Calculated properties

Formula, Space group, Case, Functional, Result
La₂C₂Se, C2/c, -, r2SCAN meta-GGA, "resistivity × MFP, worst axis 178 ×10⁻¹⁶ Ω m²"
CaNb₂F₁₁, Ibam, -, r2SCAN meta-GGA, E_form -3.52 eV/atom
NiAs-type IrSn, -, -, r2SCAN meta-GGA, colour parameter L* 79; a* coordinate in CIELAB color space 2; CIE b* 5; CIELAB chroma C* 5
Pt₇SnSi₂, I4/mmm, 119Sn nuclear gamma resonance (NGR) spectrum, r2SCAN meta-GGA, isomer shift at Sn nuclei (CaSnO₃ or SnO₂ standard) 1.30 mm/s; quadrupolar splitting for Sn -0.22 mm/s; Sn-site Vzz 2.63 ×10²¹ V/m²; quadrupole asymmetry parameter for tin 0.00
MgNi, P6₃/mmc, -, r2SCAN meta-GGA, width of the hyperbolic frequency range 0.00 eV; average interband contribution to Im(ε) in the 800–2500 nm range 38
BaBe₂Si₂O₇, Pmn2₁, -, r2SCAN meta-GGA, absolute value of eQV_zz/h at the beryllium nucleus 0.294 MHz; max. NQR freq. (Be) 0.152 MHz; Si-site Vzz 2.40 ×10²¹ V/m²; quadrupole asymmetry parameter for silicon 0.52
HfTa5B4, P4/m, -, r2SCAN meta-GGA, Hf 5d projected DOS at the Fermi level (states/eV per Hf atom) 0.53; Ta 5d projected DOS at the Fermi level (states/eV per Ta atom) 0.43; B 2p projected DOS at the Fermi level (states/eV per B atom) 0.090
TiMnCu4Al2, P4/mmm, -, r2SCAN meta-GGA, reflectance trough wavelength 530 nm; reflectivity at the bottom of the spectral dip 45 %
SrScAu₂Ga₂, P-3m1, -, r2SCAN meta-GGA, second-order elastic constant C11 173 GPa; second-order elastic constant C12 70.1 GPa; second-order elastic constant C13 32.1 GPa; second-order elastic constant C33 101 GPa; second-order elastic constant C44 27.0 GPa; second-order elastic constant C14 4.1 GPa
HfIrGe, P-62m, -, r2SCAN meta-GGA, E_form -0.89 eV/atom
BaSr₂In, Immm, -, r2SCAN meta-GGA, average Ba Bader charge 0.96 e; average Sr Bader charge 0.62 e; average In Bader charge -2.18 e
Ni₃Cr(PO₄)₄, Pm, -, r²SCAN+U, Ni 3d projected DOS at the Fermi level (states/eV per Ni atom) 0.12; Cr 3d projected DOS at the Fermi level (states/eV per Cr atom) 0.33; P 3p projected DOS at the Fermi level (states/eV per P atom) 0.004; O 2p projected DOS at the Fermi level (states/eV per O atom) 0.11